Simulation summary

GaAlBAs3 [P3m1] by PBE => length of lattice vector a 3.840 angstrom, c-axis length 9.556 angstrom, crystal density 4.522 g/cm³, mean nearest-neighbor separation 2.285 angstrom, shortest Al–neighbor distance in the first coordination shell 2.409 angstrom, maximum first-shell Al–neighbour separation r_max 2.459 angstrom
Mn3IrAl3Sn [P-6m2, hexagonal], -0.8% isotropic strain within the (0001) plane by PBE => near-Fermi-level density of states (DOS, window half-width ≈ 0.2 eV) 0.674 states/eV per atom, spin polarization P close to the Fermi level -23.20 %, maximum atom-resolved spin moment 1.902 μB, strain energy 1.895 meV/atom, half-trace of the in-plane stress tensor (compression negative) -2.682 GPa
TaNb3N4 [P-6m2, hexagonal], +0.8% uniaxial deformation along [11-20] by PBE => c-axis length 11.15 angstrom, crystal density 9.939 g/cm³, mean nearest-neighbor separation 2.209 angstrom, shortest Nb–neighbor distance in the first coordination shell 2.208 angstrom, maximum first-shell Nb–neighbour separation r_max 2.228 angstrom, average lateral strain -0.195 %
SrCo2O3 [Cmmm], no spin by PBE => E − E(FM start) 113.7 meV per Co atom
BiSbS3, sheet by HSE06@PBE => computed direct band gap 1.957 eV
Pb2ZrTiO6 (PZT 50/50) [P4mm, tetragonal], ordering with P4mm symmetry, 33% of pairs unlike by PBE => computed E_g 1.86 eV
BaSrTi2O6 (BST50) [Imm2, orthorhombic] by SevenNet-0 (machine-learned potential) => heat of formation -3.15 eV/atom
RuCo2Cu [C2/m, monoclinic], +3.6% strain along [010], no Poisson relaxation by PBEsol (remark: not the ground state) => mean nearest-neighbor separation 2.513 angstrom, shortest Ru–neighbor distance in the first coordination shell 2.516 angstrom, maximum first-shell Ru–neighbour separation r_max 2.620 angstrom
Cs2ZrF4Cl2 [P4/mmm, tetragonal] by RPBE (remark: doubtful: it includes the strain energy of another functional's geometry) => heat of formation -2.51 eV/atom
TiSi6C7 [R3m, rhombohedral], (0001) plane strained biaxially by +1.5%, remaining dimensions unchanged by GFN1-xTB (tight binding) => hole conductivity effective mass (directional harmonic mean) 1.422 mₑ
Fe2IrPd [P4/mmm, tetragonal], -1.6% isotropic strain within the (001) plane by PBE => length of lattice vector a 2.708 angstrom, c-axis length 7.295 angstrom, crystal density 12.74 g/cm³, mean nearest-neighbor separation 2.621 angstrom, shortest Pd–neighbor distance in the first coordination shell 2.692 angstrom, maximum first-shell Pd–neighbour separation r_max 2.708 angstrom
Li7TaO6 [R3, rhombohedral] by PBEsol (remark: doubtful: the differences between the cells may be largely numerical noise or rounding) => hole conductivity effective mass (directional harmonic mean) 1.157 mₑ